Calculated properties

compound & space group & system & method & remark & result \\
\hline
ScCl (scandium monochloride) & R$\bar{3}$m, no. 166 & - & vdW-DF-C09 & - & density of states within about 0.2 eV of the Fermi energy 1.768 states/eV per atom; average band velocity magnitude at E$_{F}$ 0.956 10⁵ m/s \\
Ta$_{5}$S$_{8}$ (tantalum sulfide) & C2/m, no. 12 & free-standing 2D crystal, 2 layers & DFT (LDA) & doubtful & density of states within about 0.2 eV of the Fermi energy 0.314 states/eV per atom \\
PdAu12In6 & R-3 & (0001) surface, 8.0 Å film & DFT-r2SCAN & doubtful & density of states within about 0.2 eV of the Fermi energy 0.266 states/eV per atom \\
Ru$_{2}$Rh$_{3}$Pt$_{4}$ intermetallic & C2/m, no. 12 & - & optB88-vdW & - & density of states within about 0.2 eV of the Fermi energy 1.275 states/eV per atom \\
ScMoO$_{2}$ (scandium molybdenum oxide) & R$\bar{3}$m, no. 166 & (11$\bar{2}$0) surface plane, 4.5 Å film & DFT-HSE06 & doubtful: a missing or small moment may come from starting with too little spin, or none & density of states within about 0.2 eV of the Fermi energy 0.333 states/eV per atom \\
CrB-type GaSc (100) surface & - & 7.9 Å film & r²SCAN+SOC & - & density of states within about 0.2 eV of the Fermi energy 0.996 states/eV per atom \\
HfTiV$_{2}$O$_{8}$ (hafnium titanium vanadium oxide) & - & film, in (100) orientation,, about 10 Å thick (on the ordered crystal's own axes), with S for the outermost O & DFT-PBEsol & - & density of states within about 0.2 eV of the Fermi energy 0.397 states/eV per atom; spin polarisation near the Fermi level 88.91 %; max. atomic spin moment m$_{s}$ 1.080 μ_B \\
BaAu$_{2}$InSn intermetallic & I$\bar{4}$m2, no. 119 & - & HSEsol & - & density of states within about 0.2 eV of the Fermi energy 0.389 states/eV per atom \\
NaCu$_{4}$S$_{4}$ (sodium copper sulfide) & P$\bar{3}$m1, no. 164 & (11$\bar{2}$0) surface plane, 7.5 Å film & DFT-r2SCAN & - & density of states within about 0.2 eV of the Fermi energy 0.342 states/eV per atom \\
Ti3MoRh & Cmcm & - & DFT-PBEsol & - & density of states within about 0.2 eV of the Fermi energy 0.951 states/eV per atom; Hill shear modulus 75.16 GPa; aggregate Young's modulus Y (VRH) 197.2 GPa; Poisson's ratio ν$_{H}$ in the Hill approximation 0.312; polycrystalline longitudinal elastic wave velocity v$_{l}$ 6.026 km s⁻¹; polycrystalline shear wave velocity 3.149 km s⁻¹ \\
RhCoZnSn intermetallic & F$\bar{4}$3m, no. 216 & (110) surface plane, 4.3 Å film & DFT-r2SCAN & - & density of states within about 0.2 eV of the Fermi energy 0.655 states/eV per atom; spin polarisation near the Fermi level -9.25 %; max. atomic spin moment m$_{s}$ 1.771 μ_B \\
Pd$_{7}$Cu$_{5}$ intermetallic & - & film, in (100) orientation,, about 7 Å thick ({10-10} on the underlying hexagonal axes), with Ni for the outermost Cu & DFT-r2SCAN & - & density of states within about 0.2 eV of the Fermi energy 0.865 states/eV per atom; spin polarisation near the Fermi level -34.91 %; max. atomic spin moment m$_{s}$ 1.160 μ_B \\
Sr2MgZn & - & (110) film, about 14 Å thick (on the ordered crystal's own axes) & DFT-PBEsol & - & density of states within about 0.2 eV of the Fermi energy 0.830 states/eV per atom \\
YRuRhSn & F-43m & (110) surface, 9.2 Å film & DFT-HSE06 & - & density of states within about 0.2 eV of the Fermi energy 0.330 states/eV per atom \\
Ta$_{8}$Ru intermetallic & I4/mmm, no. 139 & (100) surface plane, 9.7 Å film & DFT-r2SCAN & - & density of states within about 0.2 eV of the Fermi energy 0.870 states/eV per atom \\
Hf$_{3}$RuPd$_{2}$ intermetallic & P4/mmm, no. 123 & - & r²SCAN-L & - & density of states within about 0.2 eV of the Fermi energy 0.676 states/eV per atom \\
CaNbB4 & - & (11-20) film, about 8 Å thick, with Mg for the outermost Ca & DFT-r2SCAN & - & density of states within about 0.2 eV of the Fermi energy 0.381 states/eV per atom \\
PtPd$_{5}$ intermetallic & C2/m, no. 12 & (010) surface plane, 4.1 Å film & TM & - & density of states within about 0.2 eV of the Fermi energy 2.728 states/eV per atom \\
C$_{2}$CrMo$_{3}$N$_{2}$ & P3m1, no. 156 & - & HSE03 & - & density of states within about 0.2 eV of the Fermi energy 0.314 states/eV per atom \\
IrCoNi$_{2}$Al$_{4}$ intermetallic & I4mm, no. 107 & (100) surface plane, 4.0 Å film & DFT-HSE06 & - & density of states within about 0.2 eV of the Fermi energy 0.459 states/eV per atom \\
RhPd4Ni4 & I4/mmm & (100) surface, 7.9 Å film & DFT-PBEsol & - & density of states within about 0.2 eV of the Fermi energy 1.419 states/eV per atom; spin polarisation near the Fermi level -54.40 %; max. atomic spin moment m$_{s}$ 0.951 μ_B \\
Cu$_{2}$CeSi$_{2}$ & I4/mmm, #139 & - & DFT-PBEsol & - & density of states within about 0.2 eV of the Fermi energy 1.423 states/eV per atom \\
Ti$_{3}$Cu$_{4}$Al$_{2}$ intermetallic & P$\bar{3}$m1, no. 164 & (11$\bar{2}$0) surface plane, 8.5 Å film & DFT-r2SCAN & - & density of states within about 0.2 eV of the Fermi energy 0.470 states/eV per atom; spin polarisation near the Fermi level 4.48 %; max. atomic spin moment m$_{s}$ 0.994 μ_B \\
CoNi$_{5}$ intermetallic & P4/mmm, no. 123 & (110) surface plane, 5.2 Å film & HSE12 & doubtful: the run may have ended in a false, metastable or unconverged electronic or spin state & density of states within about 0.2 eV of the Fermi energy 0.155 states/eV per atom; spin polarisation near the Fermi level 24.08 %; max. atomic spin moment m$_{s}$ 1.856 μ_B \\